YGe on β-Ga2O3(100) was studied in r²SCAN with HSE06 band edges (remark: this method failed its lab check), where its electron barrier equals -0.21 eV and its hole barrier equals 4.39 eV.
Ge/ZnSe0.8125Te0.1875 on Ge(110) was studied in HSE06 with spin–orbit coupling (remark: this method failed a lab check: barrier for electrons), where its electron barrier from the first layer into the second equals 0.142 eV.
HfN(100) (Fm-3m)/Nb₄N₅(001) (I4/m) was studied in r²SCAN+rVV10, where its work of separation equals 3.89 J/m², its shortest distance across equals 2.13 Å and its contact potential equals -0.71 eV.
Within r²SCAN+rVV10, Pnma LaInO3(100) on P21/c XeF4(10-2) is found to have a work of separation of 1.65 J/m², a shortest distance across of 1.97 Å and an interface dipole of -1.82 eV.